r2SCAN+rVV10 with HSE06 band edges run on RbAgSe4 (P212121), Br on Se's site, site 4a at 0.19 0.86 0.1 finished: charge-state transition level (0/+1) referenced to the VBM = 0.69 eV, donor ionization energy (0/+1) = 1.26 eV, acceptor ionization energy (−1/0) = 0.97 eV, charge-state transition level (−1/0) under the CBM = 0.97 eV
r2SCAN with HSE06 band edges run on Mg2SrS3 (#164), Mg interstitial (Mg_i) (remark: further charges may be stable) finished: charge-state transition level (+1/+2) referenced to the VBM = 3.42 eV, charge-state transition level (+1/+2) under the CBM = 0.12 eV, charge-state transition level (0/+1) referenced to the VBM = 3.50 eV, donor ionization energy (0/+1) = 0.03 eV
HSE06 run on BaY2Te4 (Pnma), Ba vacancy finished: charge-state transition level (−2/−1) referenced to the VBM = 0.13 eV, charge-state transition level (−2/−1) under the CBM = 1.28 eV
HSE06 run on Ba5Si8O21 (#15), vacant O site (Va_O), Wyckoff site 8f, x = 0.2, y = 0.39, z = 0.65 (remark: further charges may be stable; The perfect crystal gains by a distortion that a defect or a carrier set off in another calculation, so it is probably unstable at 0 K, and these numbers are for the undistorted form) finished: charge-state transition level (0/+2) referenced to the VBM = 1.95 eV, charge-state transition level (0/+2) under the CBM = 4.37 eV
r2SCAN+rVV10 with HSE06 band edges run on C10H8Cl4O6Pb (#15), N atom occupying an O lattice site (N_O), Wyckoff site 8f, x = 0.12, y = 0.09, z = 0.71 finished: charge-state transition level (0/+1) referenced to the VBM = 0.81 eV, donor ionization energy (0/+1) = 3.87 eV, acceptor ionization energy (−1/0) = 1.92 eV, charge-state transition level (−1/0) under the CBM = 2.75 eV
HSE06 run on HgCuAgSiS4 (#82), H interstitial defect (H_i) (remark: further charges may be stable) finished: charge-state transition level (−1/+1) referenced to the VBM = 1.44 eV, charge-state transition level (−1/+1) under the CBM = 0.02 eV
HSE06 run on Y3ONS2 (#12), C atom occupying a N lattice site (C_N) finished: charge-state transition level (+2/+3) referenced to the VBM = 0.36 eV, charge-state transition level (+2/+3) under the CBM = 2.88 eV, charge-state transition level (+1/+2) referenced to the VBM = 0.89 eV, charge-state transition level (+1/+2) under the CBM = 2.35 eV, charge-state transition level (0/+1) referenced to the VBM = 1.16 eV, donor ionization energy (0/+1) = 2.07 eV
HSE06 run on Nb2Li8O9 (#2), Gd atom occupying a Li lattice site (Gd_Li), lattice site 2i, frac. coords [0.29, 0.63, 0.05] (remark: 4f levels left out) finished: charge-state transition level (+1/+2) referenced to the VBM = 3.90 eV, charge-state transition level (+1/+2) under the CBM = 1.04 eV, charge-state transition level (0/+1) referenced to the VBM = 4.21 eV, donor ionization energy (0/+1) = 0.73 eV